DFT results

formula & symmetry & system & method & remark & result \\
\hline
ZB GaAs & - & As_{Ga}-Si_{Ga} associate, charge +1, Cs symmetry, local vibrational mode: the 3rd highest of 3 & HSE06 at r2SCAN's lattice & the cell may be too small & harmonic wavenumber (64-site cell, one k-point) 374 cm-1 \\
α-cristobalite SiO2(101) with a single-silanol density of 4.9 nm⁻² & - & band of the bend of CH bonded to two C and Ru (mixed with the Si-O stretch of OH bonded to Ru and Si; the 5th highest in wavenumber of 5 such; 6 modes per cell) at the reacting site before the step O-Ru(C5H5)* + H2O + H2O → O-Ru(OH)* + CpH + H2O (earlier: RuCp2 binds at O-H and loses Cp as CpH), 1.6 nm² cell & r2SCAN+rVV10 & such values missed their lab check in r2SCAN+rVV10 & harmonic wavenumber (intensity-weighted mean) 844 cm-1; harmonic wavenumber with D in place of H 655 cm-1 \\
β-Si3N4(0001) with 6.0 NH2/nm² and 6.0 NH/nm² & - & band of the wag of NH2 bonded to Hf and Si (one mode per cell) at the reacting site before the step N-Hf(NH2)(NEtMe)2* + NH3 → N-Hf(NH2)2(NEtMe)* + HNEtMe (earlier: Hf(NEtMe)4 binds at N-H and loses NEtMe as HNEtMe, then NH3 replaces the grafted group's NEtMe with NH2, releasing HNEtMe), 1.5 nm² cell & PBEsol & such values missed their lab check in r2SCAN+rVV10 & harmonic wavenumber 788 cm-1 \\
uncovered (111) face of aluminum & - & band of the C-C stretch of CH2 bonded to C and Ru (mixed with the C-C stretch of CH3 bonded to C; one mode per cell) at the reacting site after the step Ru(dmbd)(CO)3 → Ru(dmbd)(CO)2* + CO* (dmbd = 2,3-dimethylbutadiene), 1.1 nm² cell & rev-vdW-DF2 & such values missed their lab check in r2SCAN+rVV10; the product may have lower forms & harmonic wavenumber 1261 cm-1 \\
silicon (001) (clean, 2x1 reconstruction) & - & band of the Ge-H stretch of GeH bonded to Ge and two Si (one mode per cell) at the reacting site after the step SiHCl3(g) → SiCl3* + H* (at the two atoms of one dimer (bare Ge and bare Ge)), 2.4 nm² cell & PBEsol & the product may have lower forms & harmonic wavenumber 2011 cm-1 \\
diamond-cubic Ge & Fd-3m & interstitial F next to interstitial F, at the measured lattice, charge 0, C2h symmetry, local vibrational mode: the 2nd highest of 4, shared by the defect's F and F & HSE06 & the cell may be too small & harmonic wavenumber (64-site cell, one k-point) 391 cm-1 \\
uncovered (110) face of tungsten & - & band of the C-H stretch of CH3 bonded to N (the higher in wavenumber of 2 such; 2 modes per cell) at the reacting site after the step SiMe3(NMe2) → SiMe3* + NMe2*, 1.1 nm² cell & r2SCAN+rVV10 & such values missed their lab check in r2SCAN+rVV10; the product may have lower forms & harmonic wavenumber (intensity-weighted mean) 2977 cm-1; anharmonic wavenumber (Morse estimate) 2821 cm-1; harmonic wavenumber with D in place of H 2188 cm-1 \\
amorphous HfO2 with 6.7 OH per nm² & - & gain peak (mostly the O-H stretch of weakly hydrogen-bonded OH bonded to two Hf; the higher in wavenumber of 2 such) in the infrared difference spectrum (after less before, reacting groups only, field normal to the surface, 20 cm-1 line width) of the step O-H* + HfCl4 → O-HfCl3* + HCl, 1.2 nm² cell & r2SCAN+rVV10 & such values missed their lab check in r2SCAN+rVV10; one small patch, and a learned potential made the glass; the product may have lower forms & harmonic wavenumber 3747 cm-1 \\
hydroxylated α-Al2O3(0001) surface with 15.3 bridging OH groups per nm² & - & band of the O-H stretch of hydrogen-bonded OH bonded to three Al (one mode per cell) at the reacting site after the step O-SiMe3* + AlMe3 → O-AlMe2* + SiMe4 (earlier: SiMe3(NMe2) binds at O-H and loses NMe2 as HNMe2), 1.4 nm² cell & rev-vdW-DF2 & such values missed their lab check in r2SCAN+rVV10; the product may have lower forms & harmonic wavenumber 3094 cm-1 \\
zinc-blende GaP & - & N_{P}-Si_{Ga} associate, charge 0, C3v symmetry, local vibrational mode: the 2nd highest of 2, shared by the defect's N and Si, 2-fold degenerate & HSE06 at r2SCAN's lattice & - & harmonic wavenumber (64-site cell, one k-point) 435 cm-1 \\
2H-WSe2 & P63/mmc & N on Se's site next to O on Se's site, 2H polytype, at the measured lattice, charge -1, C3v symmetry, local vibrational mode: the highest of 5, shared by the defect's N and O & HSE06 & - & harmonic wavenumber 726 cm-1 \\
ruthenium(0001) carrying a quarter monolayer of oxygen in hcp hollows, (2×2) & - & band of the antisymmetric deformation of CH3 bonded to N (the lower in wavenumber of 2 such; one mode per cell) at the reacting site after the step Hf(NMe2)4 → Hf(NMe2)3* + NMe2*, 1.0 nm² cell & PBEsol & such values missed their lab check in r2SCAN+rVV10; the product may have lower forms & harmonic wavenumber 1269 cm-1 \\